Simulation summary

We ran r2SCAN meta-GGA on an O atom (bonded to 4 In; 3.23 Å from the defect) at interstitial H (charge +1; as a hydroxyl; nearest metals Ga at 2.4 Å, In at 2.5 Å, Ga at 2.5 Å, In at 2.6 Å and In at 3.3 Å) in amorphous In-Ga oxide (In:Ga = 3:1) (remark: such values missed their lab check; a learned potential made the glass) and found that its ¹⁷O quadrupole coupling C_Q (eQV_zz/h) is 3.14 MHz and its EFG asymmetry parameter η is 0.49. When an O atom (bonded to 4 Zn at 1.94 to 2.07 Å) in amorphous In-Zn-O with In:Zn = 1:3 (defect-free, quenched sample 2) is calculated with HSE06 on r²SCAN geometries (remark: such values missed their lab check; a learned potential made the glass), the ¹⁷O quadrupole coupling C_Q (eQV_zz/h) is -3.64 MHz. When an O atom (bonded to 2 In and 2 Zn; 3.89 Å from the defect) at interstitial H (charge -1; as H on metal; nearest metals In at 2.0 Å, In at 2.0 Å, In at 2.5 Å, In at 3.0 Å and Zn at 3.1 Å) in a-In–Ga–Zn–O with cation ratio In:Ga:Zn = 10:1:1 is calculated with LAK on r²SCAN geometries (remark: such values missed their lab check; a learned potential made the glass; usually not the lowest form at this charge), the ¹⁷O quadrupole coupling C_Q (eQV_zz/h) is -1.65 MHz. When an O atom (bonded to 3 In and 1 Ga; to 1 In, 1 Ga and 1 Zn without the defect; 2.49 Å from the defect) at interstitial H (charge -1; as H on metal; nearest metals Ga at 1.8 Å, Zn at 1.9 Å, In at 2.0 Å, Ga at 3.3 Å and Zn at 3.7 Å) in a-In–Ga–Zn–O with cation ratio In:Ga:Zn = 2:2:1 is calculated with HSE06 on r²SCAN geometries (remark: such values missed their lab check; a learned potential made the glass; usually not the lowest form at this charge), the ¹⁷O quadrupole coupling C_Q (eQV_zz/h) is -3.07 MHz. When an O atom (bonded to 1 In, 2 Ga and 1 Zn at 1.95 to 2.23 Å) in amorphous InGaZnO₄ cooled from the melt at 270 K/ps (defect-free, quenched sample 4) is calculated with HSE06 on r²SCAN geometries (remark: such values missed their lab check; a learned potential made the glass), the ¹⁷O quadrupole coupling C_Q (eQV_zz/h) is -1.46 MHz. When an O atom (bonded to 2 In and 2 Zn; 3.89 Å from the defect) at interstitial H (charge +1; as a hydroxyl; nearest metals Zn at 2.5 Å, Ga at 2.5 Å, In at 2.6 Å, Ga at 2.7 Å and In at 2.8 Å) in a-In–Ga–Zn–O with cation ratio In:Ga:Zn = 2:1:1 is calculated with HSE06 on r²SCAN geometries (remark: such values missed their lab check; a learned potential made the glass), the ¹⁷O quadrupole coupling C_Q (eQV_zz/h) is 2.09 MHz. When an O atom (bonded to 2 In, 1 Ga and 1 Zn; 3.92 Å from the defect) at interstitial H (charge +1; as a hydroxyl; nearest metals Zn at 2.3 Å, In at 2.6 Å, In at 2.6 Å, Zn at 2.6 Å and In at 3.0 Å) in a-In–Ga–Zn–O with cation ratio In:Ga:Zn = 4:2:3 is calculated with r2SCAN meta-GGA (remark: such values missed their lab check; a learned potential made the glass; the structure isn't a minimum in HSE06; includes a lasting rearrangement of the glass), the ¹⁷O quadrupole coupling C_Q (eQV_zz/h) is 3.33 MHz and the EFG asymmetry parameter η is 0.65. We ran LAK on r²SCAN geometries on an O atom (bonded to 1 In and 2 Ga; 2.63 Å from the defect) at interstitial H (charge -1; as H on metal; nearest metals Ga at 1.6 Å, In at 2.5 Å, In at 2.7 Å, Ga at 3.2 Å and Ga at 3.3 Å) in a-In–Ga–Zn–O with cation ratio In:Ga:Zn = 3:2:1 (remark: such values missed their lab check; a learned potential made the glass; usually not the lowest form at this charge; includes a lasting rearrangement of the glass) and found that its ¹⁷O quadrupole coupling C_Q (eQV_zz/h) is 4.55 MHz.